First-principles data

PtAu₃ (space group Pm-3m), lattice parameters set to PtPd₃ values by DFT (LDA) -> softest optical mode frequency at q = 0 (negative if unstable) 138.6 cm-1
Bi2O2Se (space group I4/mmm) by PBE0 -> calculated minimum direct band gap 2.895 eV
BeZnSeTe (space group P3m1) by DFT-PBEsol -> calculated minimum direct band gap 1.313 eV
HfTaN₂ (space group I4₁/amd) by DFT-r2SCAN -> formation enthalpy -1.4 eV atom⁻¹
Li₂InAlSeS₃ (space group P1), (001) in-plane biaxial strain of +1.6% by optB86b-vdW -> calculated minimum direct band gap 2.658 eV
Ni2Ga2Al (space group P-3m1) by optB86b-vdW -> volume 14 Å³ per atom
Cs₄TlBr₅ (space group I4) by DFT-HSE06 -> calculated band gap 4.8 eV
Mg2SO (space group Cmmm) by DFT-PBEsol -> volume 17 Å³ per atom